DFT results

- aluminum nitride, Hf(Al)–Ti(Al) center, charge 0, spin 1, about C1 symmetry, nucleus: N with 3 Al at 1.88 to 1.90 Å and 1 Hf at 2.09 Å, 4.8 Å from the atom with the most spin: DFT-HSE06 smallest-magnitude principal value of the ¹⁴N hyperfine tensor 2.39 MHz, ¹⁴N A-tensor eigenvalue of intermediate magnitude 2.58 MHz, principal ¹⁴N hyperfine coupling constant of largest magnitude 4.27 MHz, core polarisation term of the ¹⁴N isotropic HFCC -0.49 MHz
- protolytic elimination of HCl from BHCl2 + H2 to form BH2Cl in the gas phase: transition-state theory with Eckart tunneling on r2SCAN-D4//ωB97X-D3(BJ) (remark: the same calculation in ωB97M-V missed its lab check on rates) log10 of the high-pressure-limit rate constant (cm³ molecule⁻¹ s⁻¹) at 100 °C -29.6, log10 of the high-pressure-limit rate constant (cm³ molecule⁻¹ s⁻¹) at 200 °C -25.8, log10 of the high-pressure-limit rate constant (cm³ molecule⁻¹ s⁻¹) at 300 °C -23.3, log10 of the high-pressure-limit rate constant (cm³ molecule⁻¹ s⁻¹) at 400 °C -21.6
- monoclinic HfO2 [P21/c], S on O's site next to interstitial Cu, charge +2, spin 1/2, on the O site with 3 Hf at a mean 2.08 Å, about C1 symmetry, nucleus: O with 1 Cu at 1.95 Å and 3 Hf at 2.14 to 2.18 Å, 1.95 Å from the atom with the most spin: DD-PBE0 on HSE06 geometries ¹⁷O Fermi contact term -29.8 MHz, A_dip(¹⁷O) (A∥ = A_iso + 2A_dip) -15.7 MHz, CQ(¹⁷O) -3.18 MHz, spin-up minus spin-down electron count in the atom's Voronoi cell 0.087 electrons
- carbon [#227], Te(C) defect, charge state +1, 1 unpaired electron, free-carrier scattering neglected, defect concentration 1 × 10²⁰ cm⁻³: PBEsol (partly with r2SCAN force constants) + T-matrix and Boltzmann transport (remark: the same calculation in r2SCAN missed its lab check on dopants that give free carriers; leaves out scattering by the defect's spin or reorientation; from a small supercell, whose images affect the defect strongly) phonon thermal conductivity degradation (T = 300 K) 86 %, defect-induced thermal resistivity at 300 K 2.6 m K/kW
- InAl3As4 [P-43m], Fe on Al's site, an ordered alloy: DFT-r2SCAN distance between Fe and its nearest neighbor As in the 0 charge state 2.44 Å, off-center displacement of Fe (charge state 0) 0.00 Å, distance between Fe and its nearest neighbor As in the -1 charge state 2.45 Å, off-center displacement of Fe (charge state -1) 0.00 Å
- (101) face of low-cristobalite SiO2 carrying 4.9 F atoms per nm², one impact of a neutral 50 eV Ar atom, normal incidence, aim point 0.1 Å from the highest-lying Si, line–atom distances 0.72 Å (F, 1.3 Å above top) and 0.10 Å (Si, 0.1 Å below top), 0 K slab, depth = distance below the highest host atom, negative when above: r2SCAN molecular dynamics (remark: one trajectory, not a mean) distance from the projectile to the nearest atom at 0.8 fs 3.23 Å, distance from the projectile to the nearest atom at 5 fs 2.60 Å, distance from the projectile to the nearest atom at 9.2 fs 1.99 Å, distance from the projectile to the nearest atom at 13.5 fs 1.52 Å, distance from the projectile to the nearest atom at 16.1 fs 1.44 Å, distance from the projectile to the nearest atom at 19.2 fs 1.63 Å
- beta-Ga2O3 [C2/m], In on Ga's site next to In on Ga's site, charge 0, on the Ga site with 6 O at 1.94 to 2.07 Å, atom: In with 6 O at 2.07 to 2.21 Å, part of the defect: PBEsol ΔSCF on r2SCAN geometries (remark: such values missed their lab check, which had only other elements) In 3d BE shift referenced to the indium-on-gallium defect with charge 0 0.02 eV
- SiCl4 on the Co/Si-terminated (100) facet of CoSi after preadsorption of 1.9 Cp rings per nm², periodic surface cell of 1.56 square nanometres: rev-vdW-DF2 (remark: this method missed its lab check on clean surfaces; the clean surface's cell may differ in width) coverage-induced change in adsorption energy from the clean surface (positive if weaker) -0.06 eV